| compound | space group | system | expt. | theory | remark | result |
|---|---|---|---|---|---|---|
| SnSe2 | P63/mmc, no. 194 | - | SnSe2 (P-3m1): refractive index 2.88 (at 589 nm, least principal value) | r²SCAN+D3(BJ) | - | reflectance at 589 nm 35.60 %; refractive index at 589 nm 2.737; refractive index at 193 nm 1.161; optical extinction coefficient at a wavelength of 193 nm 2.819 |
| ordered Hf0.6Zr0.4S0.2Se1.8 | P3m1, no. 156 | - | - | rVV10 | without LO-TO splitting | highest phonon wavenumber at q = 0 (without LO–TO splitting) 286 cm-1 |
| Cs2AlH5 | P4/mmm, no. 123 | - | - | GW (G0W0 from r²SCAN) | - | calculated E_g^dir 4.841 eV |
| YRuPdSi2 | I-4m2, no. 119 | - | - | r²SCAN+SOC | - | E_f -0.97 eV atom⁻¹ |
| Ti4CuGaC2 | P-6m2 | - | - | r²SCAN | - | lattice parameter a 3.040 Å; c-axis lattice parameter 13.25 Å; theoretical density 5.461 g cm⁻³; mean NN distance 2.271 Å |
| Ba2SrAs2 | P-3m1, no. 164 | biaxially strained by +1.5% in the (0001) plane | - | LDA | - | cell volume per atom 34.6 Å^3/atom |
| Ag2O | Cmcm, no. 63 | - | Ag2O (Pn-3m): band gap 1.46 eV (p-type) | HSE06 | - | calculated band gap 0.84 eV |
| Ca2PdO4 | Cmmm, no. 65 | - | - | PBEsol | - | E_f -2.06 eV atom⁻¹ |